Simulation summary

* RuTiS$_4$ in Cmmm, no. 65, pressure: 5 GPa: GGA-PBE density of states within about 0.2 eV of the Fermi energy 0.610 states/eV per atom
* 4H-metallic silver, +2.4% (0001) biaxial strain: GGA-PBEsol density of states within about 0.2 eV of the Fermi energy 0.275 states/eV per atom, average Fermi velocity 13.36 10⁵ m/s, average in-plane stress (tensile positive) 4.265 GPa
* TaNbMo2 in P2/m: r²SCAN density of states within about 0.2 eV of the Fermi energy 0.628 states/eV per atom, average Fermi velocity 6.491 10⁵ m/s
* NbTeSe, sheet: DFT-LDA density of states within about 0.2 eV of the Fermi energy 0.983 states/eV per atom
* TiCrB in P$\bar{6}$2m, no. 189: rev-vdW-DF2 density of states within about 0.2 eV of the Fermi energy 0.814 states/eV per atom, spin polarization ratio near the Fermi energy 45.57 %, largest local magnetic moment (spin contribution) 0.790 μB
* NiFe in Pm$\bar{3}$m, no. 221: GGA-PBE density of states within about 0.2 eV of the Fermi energy 1.576 states/eV per atom, average Fermi velocity 2.450 10⁵ m/s, spin polarization ratio near the Fermi energy -81.58 %, largest local magnetic moment (spin contribution) 2.790 μB; vs lab value: Fe0.5Ni0.5 (alloy, Fm-3m): ordered moment = 2.54 μB (single crystal, for Fe, 300 K, disordered, neutron scattering)
* hcp copper in P6$_3$/mmc, no. 194: DFT-LDA density of states within about 0.2 eV of the Fermi energy 0.315 states/eV per atom, average Fermi velocity 9.731 10⁵ m/s, relative energy E$_{rel}$ (reference: I4/mmm structure) -32.16 meV per atom
* LaRhGe3 in I4mm: rSCAN density of states within about 0.2 eV of the Fermi energy 0.314 states/eV per atom
* SiSn in Pm-3m: GGA-PBE density of states within about 0.2 eV of the Fermi energy 0.553 states/eV per atom, average Fermi velocity 13.13 10⁵ m/s, relative energy E$_{rel}$ (reference: R3m structure) 307.2 meV per atom
* Pb$_2$TiNbO$_6$ in P4/mmm, no. 123, pressure: 10 GPa: WC density of states within about 0.2 eV of the Fermi energy 0.221 states/eV per atom
* L12 Ni$_3$Mn in Pm$\bar{3}$m, no. 221: GGA-PBE density of states within about 0.2 eV of the Fermi energy 1.008 states/eV per atom, spin polarization ratio near the Fermi energy 0.69 %, largest local magnetic moment (spin contribution) 3.241 μB; vs lab value: ordered moment = 3.2 μB (for Mn, ordered alloy)
* Ti2NbC2N in I4mm: SCAN density of states within about 0.2 eV of the Fermi energy 0.332 states/eV per atom